First-principles data

Formula	Space group	Functional	Compression modulus [GPa]
AlYZn₄	P6/mmm, #191	HSE06 hybrid DFT	75
NbPtS₃Se	P3m1, #156	HSE06+D3(BJ)	64